Simulation summary

compound & space group & system & functional & remark & defect formation enthalpy ΔH$_{f}$ [eV] \\
\hline
ZrAl$_{3}$ (zirconium trialuminide) & C2/m & neutral point defect V$_{Zr}$, supercell of 32 atoms, under aluminum-rich conditions & GGA-PBE & - & 0.78 \\
PbSi$_{5}$C$_{6}$ & Pm & neutral point defect Si$_{C}$ (site 3 of 6), relative to the pure elements, supercell of 24 atoms & PBE+D3(BJ) & doubtful: it includes the strain energy of another functional's geometry & 3.86 \\
Sn$_{2}$Si$_{3}$GeN$_{8}$ & Pm & neutral point defect Sn$_{i}$, relative to the pure elements, supercell of 28 atoms & r2SCAN+D3(BJ)-ATM & - & 3.50 \\
anatase-type zirconium dioxide & - & neutral point defect V$_{O}$, supercell of 30 atoms, under oxygen-rich conditions & SevenNet-l3i5 (machine-learned potential) & - & 6.22 \\